RbSnF3 (space group Pmmn)
functional: r2SCAN+rVV10
F 2p PDOS per atom integrated over occupied states: 5.7
centre of gravity of the occupied F 2p states with respect to the top of the valence band: -3.39 eV

tetragonal La₅Cu₂Ge (space group I4/mcm)
functional: r²SCAN
lanthanum 5d density of states at the Fermi energy per eV per lanthanum atom: 1.13
lanthanum 4f density of states at the Fermi energy per eV per lanthanum atom: 0.12
copper 3d density of states at the Fermi energy per eV per copper atom: 0.12
germanium 4s density of states at the Fermi energy per eV per germanium atom: 0.040
germanium 4p density of states at the Fermi energy per eV per germanium atom: 0.29

Ti4C2SbAs (space group P-6m2)
functional: r²SCAN
real part of the relative permittivity at 633 nm: -1.3
imaginary part of the relative permittivity at 633 nm: 18

cubic LiCu₃MnSe₄ (space group P-43m)
functional: r²SCAN
EFG V_zz (Se): -3.90 ×10²¹ V/m²
η of the EFG at Se: 0.00

tetragonal Nb₅Te₄ (space group I4/m)
functional: r²SCAN
avg. Bader vol. (Nb): 16.5 Å³
avg. Bader vol. (Te): 29.3 Å³

orthorhombic LaY₂Al (space group Immm)
functional: r²SCAN
minimum Y–Al interatomic distance: 3.09 Å
minimum La–Al interatomic distance: 3.37 Å

tetragonal Pd₇Bi₂SbAs₂ (space group I4/mmm)
functional: r²SCAN
arsenic 4p density of states at the Fermi energy per eV per arsenic atom: 0.55

NiAl2O4 (space group Imma)
functional: r2SCAN+U
density of states effective mass for electrons: 6.4 m_e
N_c at 300 K: 4.1e+20 per cm³
energy offset of the next same-spin conduction band: 0.00 eV
effective mass of holes: 2.3 m_e
density of states effective mass of holes: 5.0 m_e
effective density of states for holes at T = 300 K: 2.8e+20 per cm³

tetragonal Zn₈In (space group I4/mmm)
functional: r²SCAN
zinc 3d density of states at the Fermi energy per eV per zinc atom: 0.008
indium 5s density of states at the Fermi energy per eV per indium atom: 0.081
indium 5p density of states at the Fermi energy per eV per indium atom: 0.36

monoclinic Li₂CuPtO₄ (space group P2/m)
functional: HSE06
calculated band gap E_g: 3.10 eV

orthorhombic Pd₃Pt₃In₂ (space group Pmmm)
functional: r²SCAN
average imaginary part of the interband relative permittivity (800–2500 nm): 32

hexagonal Tl₅Mg₃Br₁₂ (space group P-62m)
functional: r2SCAN+rVV10
imaginary dielectric function ε_2 (interband only) at 0.5 eV: 5.5
imaginary dielectric function ε_2 (interband only) at 0.75 eV: 1.4
imaginary dielectric function ε_2 (interband only) at 1 eV: 1.3
imaginary dielectric function ε_2 (interband only) at 1.25 eV: 1.3
imaginary dielectric function ε_2 (interband only) at 1.5 eV: 1.5
imaginary dielectric function ε_2 (interband only) at 2 eV: 0.16